Computed values

Rb₂Zn₃Te₄ [C222]
functional: r²SCAN+rVV10
magnetization M: 0.0 Bohr magnetons per atom

Cs₂NaGaP₂ [Ibam]
functional: vdW-DF3-opt2
mass density: 4.08 g/cm³
measured: Cs2NaGaP2 (phase not stated): density 4.01 g/cm³ (orthorhombic, X-ray density)

Ti₂WGe₂ [P4/mbm]
functional: r²SCAN
magnetization M: 0.0 Bohr magnetons per atom

TiIrGe [Pnma]
functional: r²SCAN
mass density: 11.37 g/cm³
energy relative to competing phases: -74 meV atom⁻¹
cohesive energy E_c: 6.01 eV per atom
density of states at the Fermi level: 0.77 per eV per atom

BiPS₄ [P1̄]
functional: the Bethe-Salpeter equation (on r²SCAN's bands)
Bethe-Salpeter binding energy E_b of the first singlet exciton: 0.272 eV
energy of the first bright exciton relative to the lowest singlet exciton: 144 meV

Cs2CrSnBr6 [P4/mmm]
functional: r²SCAN+rVV10
remark: the magnetic order is undecided
magnetization M: 0.4 Bohr magnetons per atom

ordered CsSnI₀.₅Br₂.₅ [P4/mbm]
functional: r²SCAN+rVV10
mass density: 4.38 g/cm³
cohesive energy E_c: 3.04 eV per atom

FeRu3 [P63/mmc]
functional: r²SCAN
mass density: 11.38 g/cm³
energy relative to competing phases: 102 meV atom⁻¹
cohesive energy E_c: 5.79 eV per atom
density of states at the Fermi level: 0.71 per eV per atom

Li₂CdSe₂ [R3m]
functional: DD-r²SCANH with spin-orbit coupling
calculated E_gap: 3.0 eV

Sc₂Zr₂OSe₆ [P1̄]
functional: r²SCAN+rVV10
mass density: 4.86 g/cm³
cohesive energy E_c: 5.56 eV per atom

ilmenite-type LiNbO₃ [R3̄], gap: HSE06
functional: the Bethe-Salpeter equation (on r²SCAN's bands)
Bethe-Salpeter binding energy E_b of the first singlet exciton: 1.129 eV
energy of the first bright exciton relative to the lowest singlet exciton: 74 meV
E(first non-dark singlet) − E(S_1): 74 meV
total oscillator strength of the lowest bright exciton: 0.15 per nm³
polarization-maximized oscillator strength of the lowest bright excitonic transition: 0.4 per nm³
singlet–triplet exchange splitting of the lowest exciton: 295.4 meV

CsAlS₂ [C2/c]
functional: r²SCAN+rVV10
magnetization M: 0.0 Bohr magnetons per atom

In2AsSeBr [P3m1]
functional: a calculation of effective masses (r²SCAN on HSE06's structure, without spin-orbit coupling)
m_h* along the lightest direction: 0.64 mₑ
energy separation between the highest and second-highest valence bands at the VBM k-point: 0.00 eV
smallest splitting between the lowest and next conduction bands near the conduction band minimum: 1.47 eV
minimum energy spacing between the highest and second-highest valence bands near the band edge: 0.00 eV
average effective mass of the heavier carrier (r2SCAN): 0.96 mₑ

SnAs [I4mm]
functional: r²SCAN+rVV10
mass density: 6.55 g/cm³
energy relative to competing phases: -13 meV atom⁻¹
cohesive energy E_c: 3.36 eV per atom
density of states at the Fermi level: 0.25 per eV per atom

Li₂MnWO₆ [R3̄]
functional: r²SCAN
mean atomic volume: 9 Å^3/atom

jadeite (NaAlSi₂O₆) [C2/c]
functional: r²SCAN
magnetization M: 0.0 Bohr magnetons per atom